Compound & Method & Result \\
\hline
film of AlP (110) [F4̄3m] on Ba₄Ta₂O₉ (0001) [P6₃/m] & r2SCAN+rVV10 with HSE06 band edges & valence band lineup (AlP measured from Ba₄Ta₂O₉) 0.707 eV; conduction band lineup (AlP measured from Ba₄Ta₂O₉) -2.63 eV \\
film of ScPtSb (100) [F4̄3m] on MgSe (100) [Fm3̄m] & r2SCAN+rVV10 with HSE06 band edges & valence band lineup (ScPtSb measured from MgSe) 2.29 eV; conduction band lineup (ScPtSb measured from MgSe) 0.528 eV \\
film of Si (100) [Fd3̄m] on ZnSe₂ (100) [Pa3̄] & r2SCAN+rVV10 with HSE06 band edges & valence band lineup (Si measured from ZnSe₂) -0.345 eV; conduction band lineup (Si measured from ZnSe₂) -0.882 eV \\
film of AgInSe₂ (110) [I4̄2d] on CsF (110) [Fm3̄m] & r2SCAN+rVV10 with HSE06 band edges & valence band lineup (AgInSe₂ measured from CsF) 3.00 eV; conduction band lineup (AgInSe₂ measured from CsF) -3.46 eV \\